clean GaN(101̄0) surface, O atom (in O4Ru; bonded to Ru, and to Ga of the surface) of reacted RuO4 (split into O3Ru (on Ga and N) and O (on Ga)), coverage 1.01 × 10¹⁴ cm⁻² / r2SCAN ΔSCF on r2SCAN+rVV10 geometries (remark: its lab check passed, but had no case like this; other products may be lower; less sure, as electrons probably drifted into a level that the hole pulls down) / binding energy Eb of the oxygen 1s level with respect to the vacuum level of the surface without adsorbates (calibrated to one measured line): 535.26 eV
monoclinic HfO₂ [P2₁/c, No. 14], F_{O}-In_{Hf} pair, charge state -2, at the O site coordinated by 3 Hf at 2.04–2.14 Å / DFT-r2SCAN (remark: such values missed their lab check) / O 1s XPS binding energy shift from the pristine host (initial-state approximation, one atom 3.0 Å away from the defect center): -0.28 eV / O 1s XPS binding energy shift from the pristine host (initial-state approximation, one atom 3.2 Å away from the defect center): -0.69 eV / O 1s XPS binding energy shift from the pristine host (initial-state approximation, one atom 3.6 Å away from the defect center): -0.36 eV / O 1s XPS binding energy shift from the pristine host (initial-state approximation, one atom 3.7 Å away from the defect center): -0.42 eV / O 1s XPS binding energy shift from the pristine host (initial-state approximation, one atom 4.0 Å away from the defect center): -1.05 eV / oxygen 1s initial-state core-level shift (CLS) in binding energy with respect to the pristine crystal, for the one atom with the lower value among 2 inequivalent types 4.1 Å from the center of the defect: -0.85 eV
rutile SnO₂ [P4₂/mnm, No. 136], Ga_{Sn}-Zn_{Sn} pair, charge -2, spin 1/2, about Cs symmetry, nucleus: Sn with 6 O at 2.06 to 2.07 Å, 4.82 Å from the atom with the most spin, mean of 2 alike / r2SCAN on HSE06 geometries (remark: the isotropic part lacks core polarization) / isotropic ¹¹⁹Sn hyperfine coupling constant A_iso: 14.1 MHz / axial component b of the tin-119 hyperfine tensor (A∥ = A_iso + 2b): -0.68 MHz
the reaction CoCp2* → Co(Cp)* + (Cp)* on Co/Si-terminated CoSi(100) precovered with 5.1 CH3 per nm², 1.56 nm² cell / harmonic transition-state theory on r2SCAN+rVV10//rev-vdW-DF2 (remark: the same calculation in rev-vdW-DF2 missed its lab check on clean surfaces' barriers; the energy of spin polarization is rev-vdW-DF2's; a lower path may have been missed; DFT didn't follow the whole path; the slab's lower magnetic state isn't used; may be too fast, as any rise to the separated fragments isn't counted; may be off by tenths of an eV, from the treatment of spin) / 200 °C forward rate constant, log10(k/s⁻¹): -8.7 / 300 °C forward rate constant, log10(k/s⁻¹): -4.8 / 400 °C forward rate constant, log10(k/s⁻¹): -2.1
InP, V_{P}-Hᵢ pair, charge +1, spin 1/2, about Cs symmetry, nucleus: In with 4 P at 2.56 to 2.57 Å, 4.26 Å from the atom with the most spin / PBEsol on HSE06 geometries (remark: this charge is never the stable one; the isotropic part lacks core polarization) / ¹¹⁵In isotropic hyperfine constant: 131 MHz / axial hyperfine parameter b for indium-115 (with A∥ = a + 2b): 5.44 MHz
clean W(110), C atom (in C5H5Co; bonded to H, 2 C and Co; one of 5 alike) of the adsorbed product of the step CoCp2 → Co(C5H5)* + C5H5*, coverage 0.88 × 10¹⁴ cm⁻² / RPBE ΔSCF on r2SCAN+rVV10 geometries (remark: its lab check passed, but had no case like this; the product may have lower forms) / C 1s core-level binding energy relative to EF (calibrated against one experimental peak): 284.48 eV
c-In₂O₃, Co_{In} center, In site, CN = 6 (O), d_avg = 2.18 Å, M = 1 μB (q = +1), 2 μB (q = 0), metastable at q = 0 / DD-r2SCAN + one-dimensional multiphonon theory with HSE06 coupling (remark: a lower electronic state was found; the host also self-traps holes; such values missed their lab check badly, and real capture can be far faster) / σp (direct multiphonon, 300 K, q = 0): 1.9e-16 cm²
otherwise H-passivated Si(001)-(2×1) surface, band of the antisymmetric Ge-H stretch of GeH2 bonded to Ge and Si (one mode per cell) at the reacting site after the step Ge2H6(g) → Ge2H5* + H* (at the two atoms of one dimer (bare Si and bare Si)), in-plane cell area of 2.4 nm² / r2SCAN+rVV10 (remark: not checked against measurements; the product may have lower forms) / surface-normal component of the infrared intensity per cell: 20 km/mol
single Au adatom on a bare wurtzite ZnO (101̄0) slab / transition-state theory on HSE06//r2SCAN+rVV10 with r2SCAN+rVV10's prefactor (remark: the same calculation in r2SCAN+rVV10 missed its lab check on barriers) / single-path hopping rate in the second most favourable direction at 25 °C: 52000 s⁻¹ / single-path hopping rate in the second most favourable direction at 100 °C: 2e+06 s⁻¹ / single-path hopping rate in the second most favourable direction at 250 °C: 1.3e+08 s⁻¹ / single-path hopping rate in the second most favourable direction at 400 °C: 1.3e+09 s⁻¹
TiB₂ [P6/mmm, No. 191], vacancy-mediated Cr diffusion, on the Ti sublattice, in a pair with one Ti vacancy / RPBE on r2SCAN geometries / magnetic moment of the chromium atom in the minimum-energy configuration: 0.25 μ_B
O-site Cl in amorphous Ga-Zn mixed oxide ([Ga]:[Zn] = 1:5), at an O position whose bonds measured 1.80 and 1.82 Å to Ga and 1.96 Å to Zn before the defect was introduced / DFT-r2SCAN (remark: a learned potential made the glass; not checked against measurements; one site in one model; includes a lasting rearrangement of the glass) / Fermi level, counted upwards from the conduction band minimum, at which the ion takes two electrons and parts into a neutral O vacancy and a distant ion (charge +1): 0.71 eV
GaAs, O_{As}-Zn_{Ga} pair, charge 0, atom: O with 3 Ga at 2.02 Å, part of the defect / HSE06 ΔSCF on r2SCAN geometries (remark: such values missed their lab check; one k-point can split like atoms by about 0.3 eV) / O 1s core-level binding energy shift relative to substitutional O on the As site in charge state +1: -0.18 eV
amorphous In-Zn mixed oxide with a molar In-to-Zn ratio of 5:1, O atom (neighbours In at 2.10 Å (which has 5 O), In at 2.11 Å (5 O), In at 2.14 Å (5 O); 1.68 Å from the defect) at an O vacancy (charge +2; the missing O was bonded to 3 In and 1 Zn; nearest metals In at 2.2 Å, In at 2.3 Å, Zn at 2.7 Å, In at 2.7 Å and In at 3.4 Å) / HSE06 on r2SCAN geometries (remark: such values missed their lab check; a learned potential made the glass) / ¹⁷O NMR quadrupolar coupling parameter C_Q: 5.53 MHz / EFG tensor asymmetry: 0.17
alpha-cristobalite SiO₂ (101) surface carrying 4.9 × 10¹⁴ single silanols/cm², band of the symmetric C-H stretch of CH3 bonded to N (5 modes per cell) at the reacting site after the step Hf-O-H* + Zr(NMe2)4 → Hf-O-Zr(NMe2)3* + HNMe2 (earlier: HfCl4 binds at O-H and loses Cl as HCl, then H2O replaces the grafted group's Cl with OH, releasing HCl (three times)), in-plane cell area of 1.6 nm² / r2SCAN+rVV10 (remark: such values missed their lab check in r2SCAN+rVV10; the product may have lower forms) / ω_harm (lowest mode of the band): 2925 1/cm / harmonic wave number of the uppermost mode in the band: 2941 1/cm
O vacancy close to the Ge(111)/GeO₂ interface, d = 1.4 Å into a-GeO₂ from interface 1, 2 Ge nearest neighbors, EF − EV(Ge) = 0, O₂-molecule chemical potential / DFT-r2SCAN (remark: one site in one model; not checked against measurements) / E_f (q = +2): 5.19 eV / E_f (q = 0): 3.09 eV
isolated Pd adatom on the bare RuAl(110) surface / rev-vdW-DF2 (remark: the same calculation in r2SCAN+rVV10 missed its lab check on barriers) / lowest hopping diffusion barrier: 0.449 eV
rock-salt ZrN [Fm3̄m, No. 225], Pd_{Zr} center / DFT-PBEsol (remark: a doubtful electronic state; not checked against measurements) / formation energy relative to the unstrained crystal at -1.5% hydrostatic volume strain: 57 meV / formation energy relative to the unstrained crystal at +1.5% hydrostatic volume strain: -61 meV / strain-induced change in formation energy for the most favourable defect orientation, (001) biaxial strain of +2%: -231 meV / E_form(ε = -1%) − E_form(ε = 0), uniaxial σ ∥ [100], lowest-energy orientation: -4 meV / E_form(ε = +1%) − E_form(ε = 0), uniaxial σ ∥ [100], lowest-energy orientation: -54 meV
wurtzite BeO, B_{Be}-V_{Be} pair, lowest-energy structure taken separately for each charge / DD-r2SCAN (remark: not checked against measurements) / acceptor level (0/1−) above Ev: 3.11 eV / dε(0/-1)/dP, referenced to the VBM: 5 meV/GPa / ∂(E_CBM − ε(0/-1))/∂P: 46 meV/GPa
V₂AlC [P6₃/mmc, No. 194], vacancy-mediated Ga diffusion, on the Al sublattice, in a pair with one Al vacancy / PBEsol on r2SCAN geometries (remark: the same calculation in r2SCAN missed its lab check; diffusion in real samples may be far faster) / Q with thermal equilibrium vacancies (relative to bulk Al): 3.67 eV
a shorted capacitor of polar (Pca21) Hf0.5Zr0.5O2 (001) between Si-ended CoSi2(001) electrodes, 8 cation planes thick, ordered alloy, fluorite-type CoSi2 strained to fit the film, abrupt single-domain model, polarization counted from cubic fluorite, with 1/2 H added for each outermost cation at its top interface / LDA on r2SCAN+rVV10 geometries (remark: not checked against measurements; the electrode is strained by up to 5.1%; such voltages were far off in lab checks, mostly with the wrong sign) / (φn^top − φn^bottom)/e at zero displacement field: -0.27 V
In-Ga-Zn oxide (amorphous, 2:1:3 metal atomic ratio), Ga atom (bonded to 4 O at 1.85 to 1.89 Å), pristine structure from quench run 3 / HSE06 on r2SCAN geometries (remark: such values missed their lab check; a learned potential made the glass) / ⁷¹Ga quadrupolar coupling constant C_Q: -17.2 MHz
C-type Sc₂O₃, Moᵢ center, atoms exchanged with reservoirs of the pure elements / r2SCAN with HSE06 band edges (remark: a lower state may be missing; an unsure finite-size correction; not checked against measurements) / defect formation enthalpy with the Fermi energy at midgap: 3.75 eV / most stable charge state with the Fermi level at midgap: 3 e
Ga-on-Si substitution near the SiO₂/polar Al₀.₂₅Ga₀.₇₅N interfaces, 3.7 Å into amorphous SiO₂ from interface 1 (metal-polar Al₀.₂₅Ga₀.₇₅N(0001)/SiO₂), site bonded to 4 O / DFT-HSE06 (remark: one site in one model) / net spin moment of the cell at charge -1: 0.00 μ_B / length of the shortest bond formed by the Ga atom, with O, charge state -1: 1.741 Å / q_IAO(Ga), charge state -1: 1.29 e
oxygen-vacancy–hydrogen complex near the interface of an amorphous HfO₂ film on amorphous Al₂O₃, a-Al₂O₃ side of interface 1, d = 0.1 Å / DFT-HSE06 (remark: one site in one model; one charge is only metastable; the glass itself may hold the carrier; this method missed its lab check) / ε(+1/0) − E_VBM, a-HfO₂: 5.66 eV
bare a-Al₂O₃, Ga atom (bonded to 2 C, and to O of the surface) of intact adsorbed GaMe3, coverage 0.90 × 10¹⁴ cm⁻² / PBEsol ΔSCF on r2SCAN+rVV10 geometries (remark: its lab check passed, but had no case like this; one small patch, and a learned potential made the glass; partly dissociated, with a bond stretched by over 18%; its calibration, in a metal, may not carry over; at best metastable, as a reacted form is lower) / binding energy Eb of the gallium 2p3/2 level with respect to the vacuum level of the surface without adsorbates (calibrated to one measured line): 1123.12 eV
RuSi [Pm3̄m, No. 221], Al_{Si} center / PBEsol on r2SCAN geometries (remark: not checked against measurements) / solution energy of Al relative to bulk Al and bulk Si: -0.47 eV
H-transfer step from adsorbed CH₂ to the Ir(100) surface, CH₂* → CH* + H* / RPBE//rev-vdW-DF2 (remark: not checked against measurements) / surface reaction energy ΔE, each adsorbate in its own cell: -0.71 eV
rutile TiO2 [P42/mnm], Cr on Ti's site, net spin 0 μB at charge +2 and 1 μB at charge +1 / DFT-r2SCAN (remark: depends on the cell's size; the host itself traps this carrier about as well; this method missed its lab check) / double donor level (2+/1+) above Ev: 0.29 eV / double donor level (2+/1+) below Ec: 1.93 eV
Si(110)-Cl surface, neutral Bi atom on Si's site, A = 1.25 nm² per surface cell / r2SCAN+rVV10 (remark: includes the strain of a crowded layer) / mean bond distance from Bi in the top atomic layer to neighbouring host atoms: 2.70 Å / average bismuth–host bond length (bismuth in the second atomic layer): 2.68 Å / avg. Bi-host bond length (Bi in atomic layer 3): 2.66 Å / average Bi–host bond length in the fourth layer: 2.65 Å / average bond length between a Bi atom in the sixth atomic layer and its host neighbors: 2.64 Å / mean Bi–host bond length in the top atomic layer, without that site's Cl: 2.65 Å
HfO₂ (polar orthorhombic Pca2₁) doped with Sc on 6.25% of the cation sublattice and charge-balanced by vacancies on 1.56% of O sites, film orientation (001), biaxial strain +2%, one Hf₃₀Sc₂O₆₃ SQS, switching path: uniform, polar ↔ spacer layer swap / r2SCAN+rVV10 / volume per cation site (TS): 34.28 Å3 / calculated band-gap energy (at the transition state): 4.08 eV
a single Re adatom on Rh(111), unreacted with the surface / DFT-PBEsol (remark: the same calculation in r2SCAN+rVV10 missed its lab check) / −E_ads, relative to the free atom (positive for stable adsorption): 6.09 eV
In-Ga-Zn oxide (amorphous, 3:1:1 metal atomic ratio), In atom (bonded to 6 O at 2.08 to 2.59 Å), pristine structure from quench run 8 / DFT-r2SCAN (remark: such values missed their lab check, which had only other elements; a learned potential made the glass) / ¹¹⁵In nuclear quadrupole coupling constant (C_Q): 213 MHz / EFG tensor asymmetry: 0.45